DFT results

A neutral Ba interstitial in BaCoSi (P4/nmm) (24-atom cell, from the pure elements) was studied in TM (remark: doubtful: it includes the strain energy of another functional's geometry), where its defect formation energy equals 2.30 eV.
Y substituting for Sc in a sheet of ScSe2 (1 in 12) was studied in SevenNet-l3i5 (machine-learned potential), where its substitution energy equals -0.34 eV.